Calculated properties

cubic CaZrPt (F$\bar{4}$3m) / DFT (r2SCAN) / least plasma energy over polarisations: 4.17 eV / share of sunlight that a flat surface absorbs: 46 % / plasmonic quality −ε1/ε2 at 633 nm: 0.58 / reflectance at 633 nm: 62 % / transmittance of daylight through a film 10 nm thick: 40 %
Chevrel-phase KMo$_{6}$S$_{8}$, wavelength: 555, thickness: 200 / DFT (r2SCAN) / least plasma energy over polarisations: 1.41 eV / ratio of the second-greatest to the greatest of the three principal plasma energies: 1 / reflectance at 555 nm: 42 % / plasmonic quality −ε1/ε2 at 555 nm: 0.00 / lightness L*: 70 / redness a*: -2
orthorhombic KLi$_{2}$Ni$_{2}$N$_{2}$ (Cmmm) / r²SCAN+rVV10 / least plasma energy over polarisations: 0.60 eV / share of sunlight that a flat surface absorbs: 57 % / plasmonic quality −ε1/ε2 at 633 nm: 0.67 / reflectance at 633 nm: 41 % / transmittance of daylight through a film 10 nm thick: 78 % / contrast of the reflectance between polarisations at 633 nm: 76 points
rhombohedral Ca$_{2}$ZnAl$_{3}$ (R$\bar{3}$m), wavelength: 555, thickness: 10 / DFT-PBEsol / least plasma energy over polarisations: 5.62 eV / ratio of the second-greatest to the greatest of the three principal plasma energies: 1 / reflectance at 555 nm: 63 % / plasmonic quality −ε1/ε2 at 555 nm: 0.54 / lightness L*: 83 / redness a*: -4